DFT-HSE06 run on WTaC (P-3m1, no. 164) finished: elastic stiffness c33 = 580.4 GPa, elastic stiffness c44 = 169.3 GPa, ν_H = 0.256
DFT-PBEsol run on Ge3Si2C (P3m1) finished: elastic stiffness c33 = 218.9 GPa, elastic stiffness c44 = 54.93 GPa, ν_H = 0.242, empirically estimated Vickers hardness = 8.681 GPa, polycrystalline P-wave velocity = 6.231 km/s, isotropic aggregate V_S = 3.636 km/s
DFT-PBEsol run on MoVTaC2 (R3m, no. 160) finished: elastic stiffness c33 = 465.0 GPa, elastic stiffness c44 = 144.2 GPa, ν_H = 0.281, polycrystalline P-wave velocity = 6.799 km/s, isotropic aggregate V_S = 3.751 km/s, Debye temperature from elastic wave velocities = 555.6 K
BLYP run on ZnAg2Br4 (P-42m, no. 111) finished: elastic stiffness c33 = 22.69 GPa, elastic stiffness c44 = 8.29 GPa, highest zone-center phonon frequency of the computed cell = 189.4 1/cm, ν_H = 0.386, polycrystalline P-wave velocity = 2.361 km/s, isotropic aggregate V_S = 1.018 km/s
DFT-PBEsol run on RhAg2Zn5 (I4/mmm) finished: elastic stiffness c33 = 158.4 GPa, elastic stiffness c44 = 79.12 GPa, ν_H = 0.339, polycrystalline P-wave velocity = 4.546 km/s, isotropic aggregate V_S = 2.243 km/s, Debye temperature from elastic wave velocities = 309.3 K
DFT-PBEsol run on In3NiCa3Ge2 (P-62m, no. 189) finished: elastic stiffness c33 = 98.30 GPa, elastic stiffness c44 = 54.41 GPa, ν_H = 0.221, polycrystalline P-wave velocity = 4.553 km/s, isotropic aggregate V_S = 2.724 km/s, Debye temperature from elastic wave velocities = 321.4 K
DFT-PBEsol run on Sc2TeSe (R3m, no. 160) finished: elastic stiffness c33 = 145.4 GPa, elastic stiffness c44 = 64.28 GPa, ν_H = 0.253
DFT-PBEsol run on Mo3Ti4 (R-3m, no. 166) finished: elastic stiffness c33 = 212.2 GPa, elastic stiffness c44 = 49.77 GPa, ν_H = 0.392, polycrystalline P-wave velocity = 5.631 km/s, isotropic aggregate V_S = 2.378 km/s, Debye temperature from elastic wave velocities = 320.5 K
DFT-r2SCAN run on Cu3Ta4 (P6/mmm, no. 191) finished: elastic stiffness c33 = 397.3 GPa, elastic stiffness c44 = 78.89 GPa, ν_H = 0.296, polycrystalline P-wave velocity = 4.767 km/s, isotropic aggregate V_S = 2.564 km/s, Debye temperature from elastic wave velocities = 344.6 K
DFT-PBEsol run on GaZr2C (P63/mmc, no. 194) finished: elastic stiffness c33 = 235.4 GPa, elastic stiffness c44 = 89.01 GPa, ν_H = 0.220, polycrystalline P-wave velocity = 6.323 km/s, isotropic aggregate V_S = 3.789 km/s, Debye temperature from elastic wave velocities = 489.5 K
DFT-r2SCAN run on La4Al2O (I4/mmm) finished: elastic stiffness c33 = 66.28 GPa, elastic stiffness c44 = 13.58 GPa, ν_H = 0.317, polycrystalline P-wave velocity = 4.053 km/s, isotropic aggregate V_S = 2.098 km/s, Debye temperature from elastic wave velocities = 227.9 K
DFT-r2SCAN run on K2HfH6 (P-62m) finished: elastic stiffness c33 = 128.3 GPa, elastic stiffness c44 = 20.60 GPa, ν_H = 0.233, polycrystalline P-wave velocity = 4.434 km/s, isotropic aggregate V_S = 2.616 km/s, Debye temperature from elastic wave velocities = 372.2 K
DFT-PBEsol run on Zr5Ru (P4/mmm) finished: elastic stiffness c33 = 142.1 GPa, elastic stiffness c44 = 60.25 GPa, ν_H = 0.313, polycrystalline P-wave velocity = 4.919 km/s, isotropic aggregate V_S = 2.568 km/s, Debye temperature from elastic wave velocities = 313.1 K
DFT-PBEsol run on VW8Mo4 (R-3m) finished: elastic stiffness c33 = 475.2 GPa, elastic stiffness c44 = 155.7 GPa, ν_H = 0.297, polycrystalline P-wave velocity = 5.562 km/s, isotropic aggregate V_S = 2.988 km/s, Debye temperature from elastic wave velocities = 399.5 K
DFT-PBEsol run on Ta7NbC4 (P3m1) finished: elastic stiffness c33 = 506.6 GPa, elastic stiffness c44 = 132.2 GPa, ν_H = 0.272
DFT-PBEsol run on Cr2MoW3 (P4/mmm, no. 123) finished: elastic stiffness c33 = 523.5 GPa, elastic stiffness c44 = 115.3 GPa, ν_H = 0.306, polycrystalline P-wave velocity = 5.702 km/s, isotropic aggregate V_S = 3.016 km/s, Debye temperature from elastic wave velocities = 414.9 K
DFT-PBEsol run on Ta2TiHfGe2 (I4mm, no. 107) finished: elastic stiffness c33 = 329.5 GPa, elastic stiffness c44 = 66.30 GPa, ν_H = 0.348
DFT-HSE06 run on Bi2LiK2Rb3 (R-3m, no. 166) finished: elastic stiffness c33 = 27.58 GPa, elastic stiffness c44 = 2.40 GPa, ν_H = 0.300
DFT-PBEsol run on AlAg2Ba (P63/mmc, no. 194) finished: elastic stiffness c33 = 69.61 GPa, elastic stiffness c44 = 10.74 GPa, ν_H = 0.307, polycrystalline P-wave velocity = 3.482 km/s, isotropic aggregate V_S = 1.839 km/s, Debye temperature from elastic wave velocities = 206.8 K
DFT-PBEsol run on PdAu3Sn6 (P3m1) finished: elastic stiffness c33 = 122.7 GPa, elastic stiffness c44 = 19.86 GPa, ν_H = 0.395, polycrystalline P-wave velocity = 3.329 km/s, isotropic aggregate V_S = 1.388 km/s, Debye temperature from elastic wave velocities = 163.9 K
DFT-PBEsol run on Zn2MgSrSi2 (P-3m1, no. 164) finished: elastic stiffness c33 = 57.02 GPa, elastic stiffness c44 = 35.80 GPa, ν_H = 0.262, polycrystalline P-wave velocity = 4.955 km/s, isotropic aggregate V_S = 2.814 km/s, Debye temperature from elastic wave velocities = 346.2 K
DFT-PBEsol run on NiAs-type ZrTe (P63/mmc) finished: elastic stiffness c33 = 210.1 GPa, elastic stiffness c44 = 124.3 GPa, ν_H = 0.240, polycrystalline P-wave velocity = 4.967 km/s, isotropic aggregate V_S = 2.904 km/s, Debye temperature from elastic wave velocities = 336.4 K
DFT-PBEsol run on InCo2Nb2 (P4/mbm, no. 127) finished: elastic stiffness c33 = 271.2 GPa, elastic stiffness c44 = 83.24 GPa, ν_H = 0.333, polycrystalline P-wave velocity = 5.611 km/s, isotropic aggregate V_S = 2.810 km/s, Debye temperature from elastic wave velocities = 381.4 K
DFT-PBEsol run on V3AgS6 (R-3) finished: elastic stiffness c33 = 63.06 GPa, elastic stiffness c44 = 4.26 GPa, ν_H = 0.341
DFT-PBEsol run on CoMn3Mo2 (R-3m, no. 166) finished: elastic stiffness c33 = 512.1 GPa, elastic stiffness c44 = 137.0 GPa, ν_H = 0.295, polycrystalline P-wave velocity = 7.175 km/s, isotropic aggregate V_S = 3.867 km/s, Debye temperature from elastic wave velocities = 563.6 K
DFT-PBEsol run on Al2MoNb3C2 (P3m1, no. 156) finished: elastic stiffness c33 = 307.3 GPa, elastic stiffness c44 = 150.8 GPa, ν_H = 0.230, polycrystalline P-wave velocity = 7.289 km/s, isotropic aggregate V_S = 4.316 km/s, Debye temperature from elastic wave velocities = 590.5 K
DFT-r2SCAN run on Sc4AsSe4 (I4/m, no. 87) finished: elastic stiffness c33 = 163.4 GPa, elastic stiffness c44 = 37.17 GPa, ν_H = 0.219, polycrystalline P-wave velocity = 5.236 km/s, isotropic aggregate V_S = 3.141 km/s, Debye temperature from elastic wave velocities = 366.7 K
DFT-PBEsol run on Li2RbSbBr6 (R-3, no. 148) finished: elastic stiffness c33 = 18.66 GPa, elastic stiffness c44 = 4.34 GPa, ν_H = 0.278, polycrystalline P-wave velocity = 2.485 km/s, isotropic aggregate V_S = 1.377 km/s, Debye temperature from elastic wave velocities = 141.8 K
DFT-PBEsol run on Ga2V5Si (I4/mcm, no. 140) finished: elastic stiffness c33 = 276.9 GPa, elastic stiffness c44 = 88.39 GPa, ν_H = 0.276
DFT-PBEsol run on In2La6Sb (P-62m, no. 189) finished: elastic stiffness c33 = 41.94 GPa, elastic stiffness c44 = 14.23 GPa, ν_H = 0.392, polycrystalline P-wave velocity = 2.917 km/s, isotropic aggregate V_S = 1.228 km/s, Debye temperature from elastic wave velocities = 130.3 K
DFT-PBEsol run on AlPtLaSi2 (I4mm, no. 107) finished: elastic stiffness c33 = 203.4 GPa, elastic stiffness c44 = 66.53 GPa, ν_H = 0.297, polycrystalline P-wave velocity = 5.076 km/s, isotropic aggregate V_S = 2.729 km/s, Debye temperature from elastic wave velocities = 341.9 K
DFT-PBEsol run on Ta3HfC2 (P-3m1, no. 164) finished: elastic stiffness c33 = 454.5 GPa, elastic stiffness c44 = 63.88 GPa, ν_H = 0.303